Calculated properties

Compound & Space group & Case & Theory & Remark & Result \\
\hline
orthorhombic Fe$_{7}$Co & No. 47 & - & DFT-LDA & doubtful: it includes the strain energy of another functional's geometry & heat of formation 0.09 eV per atom \\
tetragonal Ba$_{2}$Al$_{7}$Sn & No. 115 & - & optPBE-vdW & - & electronic density of states near the Fermi level (within about 0.2 eV) 0.269 states/eV per atom \\
Mg3HfTi2Pt6 & Cmmm & - & MACE-MPA-0 (machine-learned potential) & doubtful: it relaxed to a cell whose proportions differ from the given one's by over 8% & min. optical phonon freq. at Γ (imag. as negative) 60.44 1/cm \\
SrPbHgO2Cl2 & Cm & on the lattice of BaPbHgO2Cl2 & r2SCAN meta-GGA & - & modulus of rigidity (Hill average) 10.40 GPa; Hill-averaged Young's modulus 27.33 GPa; Poisson's ratio (Voigt–Reuss–Hill average) 0.314; polycrystalline longitudinal sound velocity 2.527 km/s; polycrystalline transverse sound velocity 1.315 km/s \\
rhombohedral B$_{5}$PAs$_{3}$Sb & No. 160 & +1% biaxial strain parallel to (10$\bar{1}$0) & HSE06 hybrid DFT & - & theoretical E$_{g}$^dir 2.274 eV; strain energy per atom 3.048 meV per atom; direction-averaged in-plane stress σ$_{ip}$ (positive for tension) 3.489 GPa \\
trigonal TiWS$_{3}$Se & No. 156 & - & HSE06+D3(BJ) & - & electronic density of states near the Fermi level (within about 0.4 eV) 0.147 states/eV per atom \\
cubic FeNbF$_{6}$ & No. 225 & spins antiparallel between neighbouring (311) planes & vdW-DF2 & doubtful: it includes the strain energy of another functional's geometry & energy difference E − E(FM start) 124.0 meV per Fe atom \\
monoclinic RuBi$_{2}$ & No. 12 & - & DFT (PBEsol) & - & ρ 11.64 g/cm^3; ⟨d$_{NN}$⟩ 2.750 Å; unit-cell edge length a 13.18 Å; b lattice parameter 3.932 Å; c-axis length 5.957 Å; angle β between the conventional lattice vectors a and c 106.4 deg \\
tetragonal Pd$_{2}$B & No. 140 & - & HSE06 hybrid DFT & - & heat of formation -0.18 eV per atom \\
orthorhombic TiSnTe$_{4}$ & No. 36 & - & r2SCAN+rVV10 & - & volume 30.4 Å³ per atom \\
trigonal CuRhF$_{6}$ & No. 147 & - & HSE06 hybrid DFT & doubtful & net magnetization 0.08 μB per atom \\
trigonal Zr$_{2}$VS$_{2}$Se$_{4}$ & No. 156 & - & mBEEF & - & net magnetization 0.11 μB per atom \\
tetragonal Pt$_{5}$AlGe & No. 123 & same cell size and shape as Pt$_{5}$InGe & DFT (PBEsol) & - & bulk elastic modulus 174 GPa \\
monoclinic BeCdHgSe$_{3}$ & No. 8 & - & PET-MAD-S 1.6 (machine-learned potential) & - & heat of formation -0.62 eV per atom \\
hexagonal CsSrCO$_{3}$F & No. 187 & -2% biaxial strain parallel to (11$\bar{2}$0) & DFT-LDA & - & theoretical band gap 4.26 eV \\
tetragonal CeLaCd$_{3}$Pb$_{3}$ & No. 115 & - & SevenNet-0 (machine-learned potential) & without LO-TO splitting & highest optical phonon frequency at Γ 94 1/cm \\
orthorhombic Nb$_{4}$ReMo & No. 65 & - & PET-OMat-S (machine-learned potential) & - & modulus of rigidity (Hill average) 72.92 GPa; Hill-averaged Young's modulus 196.3 GPa; Poisson's ratio (Voigt–Reuss–Hill average) 0.346; polycrystalline longitudinal sound velocity 5.433 km/s; polycrystalline transverse sound velocity 2.635 km/s; Debye temperature derived from elastic moduli 341.4 K \\
Mo₂TiWS₈ & Imm2 & - & r2SCAN+rVV10 & - & electronic density of states near the Fermi level (within about 0.4 eV) 0.255 states/eV per atom \\
hexagonal CsCuSe & No. 194 & same cell size and shape as TlCuSe & BEEF-vdW & - & modulus of rigidity (Hill average) 29.88 GPa; Hill-averaged Young's modulus 76.83 GPa; single-crystal elastic constant C11 104.2 GPa; single-crystal elastic constant C12 43.64 GPa; single-crystal elastic constant C13 41.09 GPa \\
trigonal ordered Ba$_{1.5}$Ca$_{0.5}$SnO$_{4}$ & No. 164 & - & MACE-MPA-0 (machine-learned potential) & - & volume 18.4 Å³ per atom \\
tetragonal LaCuZnGe$_{2}$ & No. 119 & - & BEEF-vdW & - & volume 19.6 Å³ per atom \\
rhombohedral Ca$_{2}$NiPdO$_{6}$ & No. 148 & R$\bar{3}$-ordered, unlike-pair fraction 0% & r2SCAN-L & - & theoretical band gap 0.83 eV \\
cubic SiBr$_{4}$ & No. 217 & at 0.5 GPa & r2SCAN meta-GGA & - & directionally averaged hole effective mass (harmonic mean) 1.582 m_e \\
rhombohedral Nb$_{4}$W$_{2}$CoNi & No. 166 & +1% biaxial strain parallel to (0001) & MACE-MPA-0 (machine-learned potential) & - & volume 16.0 Å³ per atom \\
tetragonal Fe$_{7}$Al & No. 139 & +1.2% biaxial strain parallel to (001) & r2SCAN meta-GGA & - & theoretical band gap 0.00 eV \\
NbZn2Sn & P4/mmm & - & DFT (PBEsol) & - & electronic density of states near the Fermi level (within about 0.2 eV) 0.617 states/eV per atom; average band velocity magnitude at E$_{F}$ 4.798 10⁵ m/s; modulus of rigidity (Hill average) 48.11 GPa; Hill-averaged Young's modulus 128.0 GPa; single-crystal elastic constant C11 165.9 GPa; single-crystal elastic constant C12 133.5 GPa \\
monoclinic Ni$_{2}$CuTe$_{6}$ & No. 12 & - & PBEsol+DMFT & - & maximum PM-phase persistent d-shell moment 0.054 Bohr magnetons; maximum instantaneous local moment of a d shell 1.005 Bohr magnetons; quasiparticle mass enhancement 1.073 \\
orthorhombic ScSeCl & No. 59 & - & r2SCAN+D3(BJ) & - & theoretical band gap 1.70 eV \\
Hg3ZnS2Se2 & Cmm2 & -2% uniaxial strain along [100] & r2SCAN meta-GGA & - & unit-cell edge length a 8.173 Å; b lattice parameter 8.418 Å; c-axis length 6.004 Å; ρ 7.149 g/cm^3; ⟨d$_{NN}$⟩ 2.463 Å; shortest Zn nearest-neighbour distance 2.336 Å \\
GaAl3SbAs3 & P3m1 & +1.2% biaxial strain in the (0001) plane & HSE06 hybrid DFT & - & theoretical band gap 0.62 eV \\
hexagonal LuCu$_{2}$Al$_{3}$ & No. 191 & - & DFT (PBEsol) & - & bulk elastic modulus 110 GPa \\
monoclinic Fe$_{2}$Pd$_{8}$Pt & No. 12 & - & DFT (PBEsol) & - & electronic density of states near the Fermi level (within about 0.4 eV) 0.999 states/eV per atom; spin polarization near the Fermi level -26.09 %; largest on-site spin moment 3.200 Bohr magnetons \\